Simulation summary

| Formula | Space group | System | Method | Remark | Result |
|---|---|---|---|---|---|
| CaNiO2 | P4/mmm | - | GGA-PBEsol | - | direction-averaged hole mass m_h (harmonic mean) 2.213 m₀; largest local spin magnetic moment μ_spin 1.353 Bohr magnetons |
| ZnTiF6 | R-3 | - | r²SCAN | doubtful | CBM effective mass 5.71 m₀ |
| In7GaP2As6 | Pmm2 | - | PET-OMat-S (machine-learned potential) | - | shear modulus (VRH average) 27.63 GPa; aggregate Young's modulus Y (VRH) 70.32 GPa; Poisson's ratio (Voigt–Reuss–Hill average) 0.273; hardness (Vickers, empirical estimate) 4.172 GPa; v_L (polycrystal) 4.156 km/s; polycrystalline transverse sound velocity 2.323 km/s |
| tetragonal Ta2AuNiCu2In2 | P-4m2 | - | GGA-PBEsol | - | bulk modulus K 171 GPa |
| tetragonal URuSn5 | P4/mmm | - | GAM | doubtful | cell volume per atom 23 A^3/atom |
| monoclinic SrMgBi4O8 | Cm | - | r²SCAN+D3(BJ) | - | mean Mg-site bond distance (CN = 7) 2.430 Å |
| C15 YCo2 | - | under biaxial strain of +0.8% in the (111) plane | GGA-PBEsol | - | mean density of states in a window of roughly ±0.2 eV centred on E_F 1.313 states/eV per atom; spin polarization around the Fermi energy -46.60 %; largest local spin magnetic moment μ_spin 1.067 Bohr magnetons; strain energy E_s 0.826 meV per atom; mean in-plane normal stress in the tension-positive convention 1.241 GPa |
| cubic LaTi7O12 | Im-3 | with the lattice vectors of LaMn7O12 | GGA-PBEsol | - | net spin moment 0.2 μ_B/atom |